Computed values

Calculations on an O atom (bonded to 2 Ga and 1 Zn; 3.14 Å from the defect) at interstitial H (charge -1; as H on metal; nearest metals Ga at 1.6 Å, Zn at 2.1 Å, Zn at 2.8 Å, Ga at 2.9 Å and Zn at 3.5 Å) in gallium zinc oxide (amorphous, 2 Ga per 1 Zn) with HSE06 on r2SCAN geometries (remark: such values missed their lab check; a learned potential made the glass; usually not the lowest form at this charge; includes a lasting rearrangement of the glass) yield a ¹⁷O quadrupolar coupling constant C_Q of 5.43 MHz. With DFT (r2SCAN), we obtain for a Sn_Si center in niobium disilicide in #180 a q_Bader(Sn) of -0.11 e, a μ(Sn) of 0 Bohr magnetons, a relaxation volume ΔV_rel of 9.4 Å^3, a nearest Sn–Si separation of 2.68 Å and a nearest Sn–Nb separation of 2.70 Å. Calculations on gaseous AlCl2(NEtMe) (name: dichloro(ethylmethylamido)aluminium) with binary-encounter-Bethe (BEB) theory on G0W0 levels//ωB97X-D3(BJ) (remark: not checked against measurements) yield a 70 eV total electron ionisation (EI) cross-section of 20.5 Å², a 100 eV total electron ionisation (EI) cross-section of 19.7 Å², a 200 eV total electron ionisation (EI) cross-section of 15.3 Å², a 500 eV total electron ionisation (EI) cross-section of 8.82 Å² and a 1000 eV total electron ionisation (EI) cross-section of 5.30 Å². With hybrid DFT (HSE06), we obtain for the Sr_La-Sr_La associate in rhombohedral lanthanum aluminium oxide in #167 (minimum-energy configuration at every charge state) (remark: rough, as the host's stress is far from linear; the pair may not be bound; depends on the cell's size; not checked against measurements) a d(ET − EV)/dp, 0/-2 level of -14 meV/GPa and a pressure coefficient of the energy separation from the (0/-2) level up to the CBM of 5 meV/GPa. Calculations on a single Mo adatom on Mo(110) with Bi in a quarter of its top layer with r2SCAN+rVV10 (remark: the added element's arrangement is assumed) yield a height h at the TS of the most favorable hop, above the top atom of the clean surface of 1.14 Å, a Bader charge at the saddle point for the most favorable hop of 0.20 e and an unsigned Hirshfeld spin moment of the adatom in the transition state for the easiest hop of 1.87 Bohr magnetons. With binary-encounter-Bethe (BEB) theory on Hartree-Fock orbitals with an ωB97M-V threshold, we obtain for gaseous Ni(OH)(hfac) (name: (hexafluoroacetylacetonato)(hydroxo)nickel) (remark: not checked against measurements; its ionization threshold is unsure) a maximum total ionisation cross section by electron impact of 18.6 Å² and an electron energy at the peak of the ionisation cross section of 117 eV. Calculations on the reaction GaCH3(g) + H* → GaH(CH3)* (insertion in a surface bond) at a surface Ge atom on Ge(001)-(2×1):H (2.56 nm² supercell) with ωB97M-V//r2SCAN+rVV10 (remark: not checked against measurements) yield an adsorption energy before reaction (negative if bound) of -0.28 eV and an energy of reaction, from isolated reactants to product of -1.25 eV. With r2SCAN+rVV10 on rescaled r2SCAN geometries, we obtain for Ar migration by the interstitial mechanism in Ru in P63/mmc (remark: not checked against measurements; the small cell strains the interstitial, raising its energy; the small cell strains the saddle, raising its energy) a 3D migration energy barrier Em without zero-point correction of 1.05 eV and an Em for 3D diffusion (incl. r2SCAN ZPE) of 1.03 eV. Calculations on the reaction WF6 → WF5* + F* (dissociative adsorption) on bare WO3(001) slab of the monoclinic polymorph (1.08 nm² supercell) with RPBE//r2SCAN+rVV10 (remark: not checked against measurements) yield an adsorption energy before reaction (negative if bound) of 0.33 eV, an energy of reaction, from isolated reactants to product of 0.79 eV and an E(product, best site found) − E(separated reactants) of 0.88 eV. Calculations on a Pd_O center in iridium(IV) oxide in #136 (chemical potentials bounded by the elemental phases or spontaneous vacancy formation, competing compounds not considered) with optB86b-vdW on r2SCAN geometries (remark: not checked against measurements) yield a heat of solution of bulk palladium at the Ir-rich limit of 4.79 eV and a heat of solution of bulk palladium at the O-rich limit of 6.21 eV. Calculations on N-adsorbed Rh(100) (θ = 0.9 N/nm², initially adsorbate-free surface) (1.15 nm² supercell) with RPBE//r2SCAN+rVV10 (remark: r2SCAN+rVV10 missed its lab check on level shifts) yield an electronic work function of 4.97 eV and a shift in work function (ΔΦ) caused by the surface modification of 0.04 eV. Calculations on an O atom (bonded to 2 In and 1 Zn; 2.93 Å from the defect) at an O vacancy holding one H (charge +1; as H on metal; the missing O was bonded to 2 In, 1 Ga and 1 Zn; nearest metals Zn at 2.0 Å, In at 2.2 Å, In at 2.3 Å, Ga at 2.5 Å and In at 3.3 Å) in amorphous oxide with a metal composition of In:Ga:Zn = 1:2:1 with DFT (r2SCAN) (remark: such values missed their lab check; a learned potential made the glass) yield a ¹⁷O quadrupolar coupling constant C_Q of 4.74 MHz and a quadrupole asymmetry parameter η of 0.26. With B3LYP-D4/C-PCM, we obtain for the breaking of the Nb-O bond in a cluster model of Nb2O5, NbO(OH)2-ONbO(OH)2, on reaction with HF in the aqueous phase (with 3 extra explicit water molecules and 1 M etchant, route where the new group first attaches to the metal) (remark: this method missed its lab check; the metal has fewer neighbors than in many solids, so may react far more easily than its film; the metal may hold too few waters; ωB97M-V's barriers on metals are below measured ones; forms with a further bridge, which can be much lower, were left out) a Gibbs free energy increase at 25 °C between the two points that define the ωB97M-V barrier of 31.5 kJ/mol. Calculations on an added Ir atom in a-TiSi2O6 (net charge 0, mean of the cells) with DFT (r2SCAN) (remark: not checked against measurements; a learned potential made the glass) yield a migration barrier over 10 Å from the lowest-energy site of 1.86 eV. Calculations on NaCl-type ZnO with 25% Li and 25% Ga substitution on the cation sublattice (relaxed lattice parameters and positions (zero stress), one Zn24Li12Ga12O48 SQS, no configurational averaging) with HSE06 on r2SCAN+rVV10 geometries (remark: not checked against measurements) yield a valence band offset relative to the wurtzite phase (anion-aligned) of -0.57 eV and a conduction-band offset relative to the wurtzite phase, aligned at the anions of 0.72 eV. Calculations on an ordered monolayer of the alcohol C8H18O (R-OH → RO* + H*, R = octyl, H* on a surface anion) on bare tetragonal SrTiO3(001), SrO-ended (areal density 4.95 nm⁻², 3-molecule supercell) with optB88-vdW on rev-vdW-DF2 geometries (remark: not checked against measurements) yield a SAM formation energy per molecule vs the unfunctionalized surface and gas-phase precursor (negative if exothermic) of -2.16 eV. Calculations on the H_i-Cl_O associate in m-zirconium(IV) oxide (charge -1, spin 1/2, on the O site with 3 Zr at a mean 2.09 Å, about C1 symmetry, nucleus: Zr with 6 O at 2.12 to 2.30 Å and 1 Cl at 2.47 Å, with the most spin) with PBEsol on HSE06 geometries (remark: not checked against measurements) yield a quadrupolar coupling constant of ⁹¹Zr of -23.8 MHz. Calculations on a Ti_Zn center in ZnMgSe2 in #115 (alloy with ordered site occupancies) with DD-RSH-CAM (remark: less sure for a partly filled d or f shell; this method missed its lab check) yield a (2+/1+) level relative to the valence band maximum of 0.48 eV, a (2+/1+) level's depth below the conduction band minimum of 3.27 eV, a (1+/0) level relative to the valence band maximum of 1.94 eV and a donor ionization energy (1+/0) of 1.81 eV. With hybrid DFT (HSE06), we obtain for N on O's site in amorphous Ga-Zn oxide (Ga:Zn = 5:1) (at an O site originally bonded to Ga at 1.81 Å, Ga at 1.92 Å, Zn at 2.02 Å) (remark: a learned potential made the glass; not checked against measurements, and a related check on crystals missed; a single hole may be bound too weakly; one site in one model) a donor ionization energy (1+/0) of 1.53 eV, a (0/1−) level's depth below the conduction band minimum of 1.51 eV, a (1+/0) level relative to the valence band maximum of 1.87 eV and an acceptor ionization energy (0/1−) of 1.88 eV. With r2SCAN+rVV10//rev-vdW-DF2, we obtain for the reaction cyclo[C(CH3)(Si)CHCHCHCH]* → (MeCp)* + Si* on Si-terminated HfSi(210) (axes b < c < a) (remark: the same calculation in rev-vdW-DF2 missed its lab check; the barrier may be too low, as DFT didn't follow the whole path) an activation energy from the adsorbed reactant of 0.27 eV. With ωB97M-V/C-PCM//B3LYP-D4, we obtain for the aqueous-phase oxidation of GeH2(OH)-SGeH3 (a model cluster for GeS2) with H2O2 at the Ge-S bond (stepwise oxidation mechanism, 3 additional explicit waters, etchant concentration 1 mol/L) (remark: this method missed its lab check; probably too high, as this functional overestimates saddles with a long O-O bond) a first transition-state Gibbs energy relative to separated reactants for S–O formation and O–O dissociation at 25 °C of 154.4 kJ/mol. Calculations on the CH2CH(O)CCH + O → CHCCH(CH)O + OH reaction with all species adsorbed on Ir(100) with RPBE//rev-vdW-DF2 (remark: not checked against measurements) yield a reaction energy with each species adsorbed separately of -0.19 eV. Calculations on the gas-phase ion-pair formation e⁻ + ScCl3(NCMe) → ScCl3⁻ + MeCN⁺ + e⁻ (NCMe: acetonitrile) with CCSD(T)//ωB97X-D3(BJ) (remark: not checked against measurements) yield a thermodynamic energy threshold E_thr at 0 K of 11.88 eV. Calculations on polar orthorhombic (Pca21) ZrO2 with Mg on 6.25% of the cation sites and compensating vacancies on 3.12% of the O sites ((111)-oriented film at 0% biaxial strain, single Zr30Mg2O62 special quasirandom structure, lowest unconstrained polarization-switching path found for 32 formula units) with r2SCAN+rVV10 yield a transition-state cell volume normalized per cation site of 33.88 Å^3 and a calculated bandgap (at the transition state) of 4.34 eV. Calculations on a surface As atom (bonded to H and 3 Ga; 0.6 Å below the adsorbate-free surface's top heavy atom) beside the adsorbed product of the step N2H4 → NHNH2* + H* (N2H4 dissociates at a bond to H) on clean (110) surface of GaAs (at a coverage of 0.74/nm²) with PBEsol ΔSCF on r2SCAN+rVV10 geometries (remark: its lab check passed, but had no case like this; the product may have lower forms) yield an As 3d5/2 relative binding energy (substrate line set to zero) of 0.44 eV. Calculations on a C atom (in C2H5O; bonded to 3 H and C) of reacted Si(OEt)4 (split into C6H15FO3Si (with F from the slab, with no bond to the surface) and C2H5O (on Si)) on F/Si(100)-(2×1) (1 ML, one F per dimer atom) (at a coverage of 0.85/nm²) with r2SCAN+rVV10 (remark: other products may be lower) yield a C–H bond length of 1.09 Å, a d(C–C) of 1.51 Å and a vertical distance above the highest heavy atom of the adsorbate-free surface of 1.2 Å. With optB88-vdW on rev-vdW-DF2 geometries, we obtain for an ordered monolayer of the alkyne C8H6 (R-C≡CH → RCC* + ½ H2, R = phenyl) on bare Au(111) (3.43 molecules per nm², 1 per cell) (remark: not checked against measurements; noisy by about 0.05 eV; without the herringbone reconstruction) a surface work function prior to functionalisation of 5.49 eV. Calculations on a Ga atom (with a share of the trapped electrons; neighbours O at 1.93, 1.98, 2.03 and 2.31 Å; nearest metal In at 2.86 Å; 1.43 Å from the defect) at an O vacancy (charge 0; the missing O was bonded to 1 In and 2 Ga; nearest metals Ga at 1.4 Å, In at 1.7 Å, Ga at 2.6 Å, Ga at 3.5 Å and Ga at 3.5 Å) in amorphous In-Ga oxide (In:Ga = 1:5) with HSE06 ΔSCF on r2SCAN geometries (remark: not checked against measurements; a learned potential made the glass; includes a lasting rearrangement of the glass) yield a core-electron binding energy shift ΔCEBE of Ga 2p from the Ga mean in the defect-free film of -0.56 eV. Calculations on an O atom (bonded to 4 Zn; 3.16 Å from the defect) at interstitial H (charge +1; as a hydroxyl; nearest metals Zn at 2.4 Å, Zn at 2.4 Å, Zn at 2.5 Å, Zn at 2.7 Å and In at 2.7 Å) in amorphous oxide with a metal composition of In:Ga:Zn = 1:1:4 with DFT (r2SCAN) (remark: not checked against measurements; a learned potential made the glass; without the cell's charged background, about 0.2 eV higher per unit of positive charge; with the core hole its sign may differ) yield an initial-state O 1s core-level binding energy shift relative to the O average in the defect-free film of 0.05 eV and an O 1s BE shift (initial state only, same atom, defective minus pristine) of -0.03 eV. Calculations on Sc on Al's site in PtAl2 in Fm-3m with DFT (r2SCAN) yield a q_Bader(Sc) of 1.61 e, a μ(Sc) of 0 Bohr magnetons, a relaxation volume ΔV_rel of 7.5 Å^3, a nearest Sc–Pt separation of 2.63 Å and a nearest Sc–Al separation of 3.03 Å. With PBEsol (partly with r2SCAN force constants) + T-matrix and Boltzmann transport, we obtain for Rh on Ge's site in zinc-blende GeSi in F-43m (ordered model, neutral, 1 unpaired electron, 1e20 defects/cm³, 300 K, relaxation-time approximation) (remark: the same calculation in r2SCAN missed its lab check; leaves out scattering by the defect's spin or reorientation; rough, as its electronic state depends on the k-points; the real, disordered material conducts heat much less well) a ν at 50% cumulative κL of 2.2 THz and a phonon mean free path at 50% cumulative thermal conductivity of 110 nm. With r2SCAN on HSE06 geometries, we obtain for the Si_Hf-N_O associate in zircon-type hafnium(IV) silicate (charge -2, spin 1/2, about C1 symmetry, nucleus: O with 2 Si at 1.65 to 1.79 Å and 1 Hf at 2.22 Å, 1.79 Å from the atom with the most spin) (remark: in a test radical the isotropic part was over 25% off the all-electron value) an isotropic ¹⁷O hyperfine constant A_iso of -20.6 MHz and a ¹⁷O anisotropic hfi parameter (A∥ − a)/2 of -6.25 MHz.